tetragonal Ga₄P₂AsSb (P-4m2); GFN1-xTB (tight binding) (remark: without LO-TO splitting); highest phonon wavenumber at q = 0 (without LO–TO splitting): 320 1/cm
cubic Fr₂NaGaF₆ (Fm-3m); LDA+SOC (remark: without LO-TO splitting); highest phonon wavenumber at q = 0 (without LO–TO splitting): 490 1/cm
Ba3PtO4 (I4/mmm), +1% biaxial strain in the (001) plane; r2SCAN meta-GGA (remark: without LO-TO splitting); highest phonon wavenumber at q = 0 (without LO–TO splitting): 599 1/cm
triclinic Zn₃CdAl₂P₂N₈ (P1); HSE06 hybrid DFT (remark: without LO-TO splitting); highest phonon wavenumber at q = 0 (without LO–TO splitting): 978 1/cm
tetragonal Zn₂GeTe₄ (I-42m), -1.5% uniaxial strain along [100]; DFT (PBEsol) (remark: without LO-TO splitting); highest phonon wavenumber at q = 0 (without LO–TO splitting): 219 1/cm
cubic FeSc₃N (Pm-3m); PET-OMat-S (machine-learned potential) (remark: without LO-TO splitting); highest phonon wavenumber at q = 0 (without LO–TO splitting): 458 1/cm
Cd2Hg2ZnTe5 (R3m); DFT (PBEsol) (remark: without LO-TO splitting); highest phonon wavenumber at q = 0 (without LO–TO splitting): 179 1/cm
MgYCu4 (F-43m); DFT (PBEsol) (remark: without LO-TO splitting); highest phonon wavenumber at q = 0 (without LO–TO splitting): 267 1/cm
rhombohedral GaSF (R3m), at 8 GPa; HSE06+D3 (remark: without LO-TO splitting); highest phonon wavenumber at q = 0 (without LO–TO splitting): 651 1/cm
ZrTi2TaN4 (R3m); DFT (PBEsol) (remark: without LO-TO splitting); highest phonon wavenumber at q = 0 (without LO–TO splitting): 572 1/cm
rhombohedral Y₂ZnNi₃ (R-3m); PET-OMat-S (machine-learned potential) (remark: without LO-TO splitting); highest phonon wavenumber at q = 0 (without LO–TO splitting): 251 1/cm
cubic CaGeF₆ (Fm-3m); DFT (PBEsol) (remark: without LO-TO splitting); highest phonon wavenumber at q = 0 (without LO–TO splitting): 648 1/cm
Na2HgSiS2Se2 (C2); DFT (PBEsol) (remark: without LO-TO splitting); highest phonon wavenumber at q = 0 (without LO–TO splitting): 539 1/cm
hexagonal WRh₅ (P-62m); PET-OMAD-S (machine-learned potential) (remark: without LO-TO splitting); highest phonon wavenumber at q = 0 (without LO–TO splitting): 237 1/cm
tetragonal Ag₂ZnPbS₄ (I-4), -0.5% biaxial strain in the (001) plane; DFT (PBEsol) (remark: without LO-TO splitting); highest phonon wavenumber at q = 0 (without LO–TO splitting): 295 1/cm
orthorhombic VW₃ (Immm); MACE-MPA-0 (machine-learned potential) (remark: without LO-TO splitting); highest phonon wavenumber at q = 0 (without LO–TO splitting): 270 1/cm